Calculated properties

* Cu1 Ga4 Rh3 (I4/mmm), (100) face, 4.0 Å thick film: r2SCAN surface energy σ 1.42 J/m2
* Cu2 Hg1 Se1 Si1 Te3 (Cm), (010) face, 4.3 Å thick film: LDA (remark: doubtful: it includes the strain energy of another functional's geometry) surface energy σ 0.47 J/m2
* Ga1 In1 S1 Se1 (Pmn2₁), (100) face, 3.9 Å thick film: r2SCAN surface energy σ 0.36 J/m2
* RbNa2Bi (Fm-3m), (110) surface, 8.5 Å film: HISS (remark: doubtful: it includes the strain energy of another functional's geometry) surface energy σ 0.34 J/m2
* B3 W2 (Imm2), (100) face, 6.1 Å thick film: PBEsol surface energy σ 3.73 J/m2
* Au2 Bi1 Mg1 (P4/mmm), (110) face, 12.1 Å thick film: PBEsol surface energy σ 0.67 J/m2
* Cu2 V1 (P6/mmm), (10-11) face, 10.0 Å thick film: MACE-MPA-0 (machine-learned potential) surface energy σ 1.49 J/m2
* ordered Mg₀.₅Zn₀.₅O (Pmmn), (100) face, 9.0 Å thick film: PBEsol surface energy σ 1.93 J/m2